First-principles data

* (CH₃)₂NNH₂(ad) on a Rh(111) slab preloaded with 1.9 C5H4Et groups per nm², slab cell with a surface area of 1.57 nm²: rev-vdW-DF2 (remark: this method missed its lab check on clean surfaces; the clean surface's cell may differ in width) adsorption energy penalty vs. the clean surface (positive = weaker binding) 0.52 eV
* Ru(tmm)(CO)3 adsorbed on Ru(10-15) precovered with 8.9 O per nm², 1.69 nm² cell, tmm: trimethylenemethane: RPBE//rev-vdW-DF2 (remark: the same calculation in rev-vdW-DF2 missed its lab check on clean surfaces; the layer rearranges into a higher form than its reference, and a lower one may exist; an adsorbed state may be short-lived; it may split as it lands; the layer has a lower arrangement that the search missed; the search may have missed a lower arrangement of the layer) adsorption energy penalty vs. the clean surface (positive = weaker binding) 2.15 eV
* MoCp(CO)2(NO) adsorbed on Mo(321) precovered with 6.6 CO per nm², slab cell with a surface area of 1.67 nm²: optB88-vdW//rev-vdW-DF2 (remark: the same calculation in rev-vdW-DF2 missed its lab check on clean surfaces; it may split as it lands) adsorption energy penalty vs. the clean surface (positive = weaker binding) 1.33 eV
* CH₂(ads) on CH₂CHCH₂-precovered Ir(111) with a CH₂CHCH₂ areal density of 2.9 × 10^14 cm⁻², slab cell with a surface area of 1.03 nm²: rev-vdW-DF2 (remark: this method missed its lab check on clean surfaces; an adsorbed state may be short-lived) adsorption energy penalty vs. the clean surface (positive = weaker binding) 0.04 eV